Formula; System; Theory; Remark; E_kin(reflected Xe) [eV]; Xe energy retention on reflection [%]; Exit angle of the scattered Xe from the surface normal [degrees]; Angular deflection of the scattered xenon from its initial direction [degrees]
uncovered Pt(111) substrate; one impact of a neutral 4 eV Xe atom, 45° off-normal incidence, aimed along a line 1.34 Å from one top-layer Pt atom and 1.03 Å from another, substrate temperature 0 K; r2SCAN molecular dynamics; "not checked against measurements; one trajectory, not a mean"; 2.09; 52.3; 50; 86